{"formula": "single Au atom adsorbed on Ni(111) at a biaxial strain of −1.5%", "xc": "RPBE", "distance to the closest Ni atom at the energetically most favorable site [Å]": 2.57, "height h at the preferred adsorption site, above the top atom of the clean surface [Å]": 2.12, "Bader charge at the most stable site [e]": -0.25, "unsigned Hirshfeld spin moment of the adatom in its ground-state adsorption site [Bohr magnetons]": 0.07, "E_hcp − E_fcc [eV]": 0.023}